DFT results

r2SCAN run on Ta2Mn3Ir in R-3m, #166 finished: electron occupation of the 5d subshell per tantalum atom = 4.1, centroid of the occupied Ta 5d PDOS (E_F = 0) = -2.29 eV, electron occupation of the 3d subshell per manganese atom = 5.7, centroid of the occupied Mn 3d PDOS (E_F = 0) = -2.85 eV, electron occupation of the 5d subshell per iridium atom = 7.9, centroid of the occupied Ir 5d PDOS (E_F = 0) = -3.89 eV
r2SCAN run on Pd5GaBi in P4/mmm, #123 finished: formation energy = -0.38 eV atom⁻¹
r²SCAN+rVV10 run on Tl2MgCl3F in Immm, #71 finished: hole effective mass along b = 0.33 m₀, effective hole mass parallel to a = 0.69 m₀
r2SCAN run on TiNi4Ge in C2/m finished: first-neighbor distance r(Ni–Ge) = 2.50 Å, first-neighbor distance r(Ti–Ni) = 2.50 Å, minimum Ni–Ni interatomic distance = 2.51 Å
r²SCAN+U+rVV10 run on CsSrTiBr6 in P1 finished: CBM effective mass = 11.00 m₀
r²SCAN+U+rVV10 run on Sr2CuO2Br2 in I4/mmm, #139 finished: maximum spin moment within an atomic sphere = 0.58 Bohr magnetons
HSE06 run on LiPbWF8 in I-4, #82 finished: calculated minimum vertical gap between the valence and conduction bands = 3.26 eV
r2SCAN run on Pd2AgAu3 in P4/mmm, #123 finished: electron occupation of the 4d subshell per palladium atom = 9.4, centroid of the occupied Pd 4d PDOS (E_F = 0) = -2.06 eV, electron occupation of the 4d subshell per silver atom = 9.9, centroid of the occupied Ag 4d PDOS (E_F = 0) = -4.59 eV, electron occupation of the 5d subshell per gold atom = 9.7, centroid of the occupied Au 5d PDOS (E_F = 0) = -4.12 eV
r2SCAN run on Sc6RuGa2 in P-62m, #189 finished: CIE L* = 71, redness (a*) = 6, CIELAB yellow-blue coordinate b* = -1, C* = 6
r²SCAN+rVV10 run on BiIn2SbTe4 in P2/m, #10, 121Sb Mössbauer spectroscopy finished: antimony isomer shift referenced to InSb = -6.13 mm/s, signed quadrupole coupling constant (QCC) of Sb = 0.53 mm/s, V_zz at the Sb nucleus = -1.21 ×10²¹ V/m², Sb-site field-gradient asymmetry parameter = 0.26
HSE06 run on ScIn2CrS6 in R3, #146 finished: calculated minimum vertical gap between the valence and conduction bands = 2.46 eV
r²SCAN+rVV10 run on C21H14ClFO2 in P-1 finished: electron occupation of the 2p subshell per carbon atom = 2.8, mean energy of the filled carbon 2p states measured from the valence band edge = -4.71 eV, electron occupation of the 1s subshell per hydrogen atom = 0.7, mean energy of the filled hydrogen 1s states measured from the valence band edge = -5.68 eV, electron occupation of the 2p subshell per oxygen atom = 4.5, mean energy of the filled oxygen 2p states measured from the valence band edge = -3.80 eV